Calculated properties

Sn replacing P (SnP) (site 3 of 3) in In7NP6 (space group Cm, no. 8) (1 in every 12 substituted) was studied in r2SCAN, where its cell parameter a equals 7.127 angstrom, its lattice parameter b equals 29.03 angstrom, its c equals 4.057 angstrom, its average distance from the dopant site to its 4 nearest neighbors equals 2.774 angstrom and its per-atom volume change ΔV/V0 equals 2.366 %.
ordered Cd0.25Hg0.25Zn0.5S0.75Se0.25 (space group Cm, no. 8) was studied in HSE06, where its incompressibility equals 63 GPa.
Within r2SCAN, Co replacing Ni (CoNi) in Y2NiAl4Si2 (space group C2/m, no. 12) (1 in every 4 substituted) is found to have an energy of substitution of 0.02 eV.
The (110) face of Heusler TiNi2Ga (space group Fm-3m, no. 225) (d_slab = 4.1 Å) was studied in SevenNet-l3i5 (machine-learned potential), where its surface formation energy equals 1.20 J m-2.
Ta2NbMoSe8 (space group P-6m2, no. 187) was studied in r2SCAN+rVV10, where its density of states N(E) averaged over approximately EF ± 0.4 eV equals 0.516 states/eV per atom.
A neutral vacancy on the Mg sublattice (VMg) in Mg2PbF6 (space group P-31m, no. 162) (27-atom supercell, elemental reference states) was studied in MS2 (remark: doubtful: it includes the strain energy of another functional's geometry), where its E_form equals 10.28 eV.
HfSeTe (space group Cm) was studied in rVV10, where its volume equals 28.9 A^3/atom.
Ta3Re3S11Cl (space group P1) (close pair) was studied in HSE12s (remark: doubtful: it includes the strain energy of another functional's geometry), where its energy change ΔE on forming the pair from isolated defects equals 0.554 eV.
Within HISS+SOC, Ni2CuTe2S4 (space group Cm) is found to have a calculated band-gap energy of 0.00 eV.
Within LDA, Pt replacing Ni (PtNi) (13-fold site) in Ni6Ge2Si (space group P-62m, no. 189) (1 in every 18 substituted) is found to have a density of states N(E) averaged over approximately EF ± 0.4 eV of 0.350 states/eV per atom.
A 2D slab of TaPt2S3Se3 (space group Cm, no. 8) (thickness of 2 layers) was studied in LDA (remark: doubtful), where its vacuum work function equals 4.85 eV.
Zn replacing Cd (ZnCd) in rock salt cadmium selenide (1 in every 16 substituted) was studied in PBEsol, where its cell parameter a equals 5.625 angstrom, its average distance from the dopant site to its 6 nearest neighbors equals 2.766 angstrom and its per-atom volume change ΔV/V0 equals -0.170 %.
Within PBEsol, YbHg (space group Pm-3m, no. 221) is found to have a cell parameter a of 3.664 angstrom. In the lab, it shows a = 3.731 Å (CsCl type).
Within PBEsol, a neutral vacancy on the As sublattice (VAs) in ZrNbCAs (space group P-3m1, no. 164) (32-atom supercell, elemental reference states) is found to have an E_form of 2.98 eV.
Co replacing vanadium (Co_V) in thortveitite-type zinc pyrovanadate (16.7% Co-doped) was studied in PBEsol, where its calculated widest DOS gap near the Fermi level EF equals 0.568 eV and its calculated E_LUMO − E_HOMO equals 0.072 eV.
Zr3RhNi2Ga3 (space group P-62m, no. 189) was studied in MACE-MPA-0 (machine-learned potential), where its incompressibility equals 148 GPa.